Calculated properties

Q: What does PBE give for LiBiHfTiO6 in R3 (remark: doubtful: it includes the strain energy of another functional's geometry)?
A: The energy of mixing from LiBiTi2O6 and LiBiHf2O6 in the R3 structure is 9.448 meV/atom.